Computed values

Task: estimate the DFT (r2SCAN) result for SnPtNb₆ (Pm-3, #200).
Answer: net spin magnetic moment including spin–orbit interaction 0.58 μB per formula unit

Q: What does DFT (r2SCAN) give for RhNi₆W (I4/mmm, #139)?
A: The net spin magnetic moment including spin–orbit interaction is 2.25 μB per formula unit.